HfTi4S3Se7 in P3m1, P substituting for S (site 3 of 3), 16.7% P / LDA / density of states within about 0.4 eV of the Fermi level: 0.323 states/eV per atom
AgCu in R3̄m, rhombohedral, (112̄0) face, 6.9 Å thick / r2SCAN / work function: 4.2 eV